First-principles data

Calculations on the (1 0 1) surface of Sc5Zn4Al (space group No. 123) (9.7 Å film) with r²SCAN+rVV10 yield a work function Φ of 3.73 eV. With DFT-LDA, we obtain for the (11-20) surface of Sc2SiS (space group No. 166) (5.5 Å film) a work function Φ of 4.08 eV. With SCAN+rVV10, we obtain for the (10-10) surface of kotulskite (PdTe) (space group P63/mmc) (7.2 Å film) a work function Φ of 4.81 eV. With DFT (PBEsol), we obtain for the (1 1 1) surface of CmO2 (space group No. 225) (9.3 Å film) (remark: doubtful) a work function Φ of 5.43 eV. Calculations on the (110) surface of HfTi2C3 (space group I4/mmm) (13.3 Å film) with BEEF-vdW yield a work function Φ of 4.45 eV. With hybrid DFT (HSE06), we obtain for the (11-20) surface of LaNiGa (space group No. 194) (6.4 Å film) a work function Φ of 3.34 eV. With DFT (r2SCAN), we obtain for the (1 0 0) surface of W2CoPt (space group No. 139) (5.6 Å film) a work function Φ of 4.58 eV. Measurements on CrB2 (P6/mmm) find a work function of 3.36 eV (thermionic constant term, thermionic emission). With DFT (r2SCAN), we obtain for the (10-11) surface of AlB2-type CrB2 (7.7 Å film) (remark: doubtful) a work function Φ of 4.98 eV. With HISS+SOC, we obtain for the (1 1 0) surface of L21 TiPd2In (11.2 Å film) a work function Φ of 4.30 eV. With DFT (r2SCAN), we obtain for the (1 0 0) surface of Y5SnSe4 (space group No. 87) (13.7 Å film) a work function Φ of 2.78 eV. With r²SCAN+SOC, we obtain for the (1 1 0) surface of MgScZnIn (space group No. 216) (21.6 Å film) a work function Φ of 4.18 eV. Calculations on a (010) film of PtNi2 (about 11 Å thick, with Co for the outermost Ni) with DFT (r2SCAN) yield a work function Φ of 5.04 eV.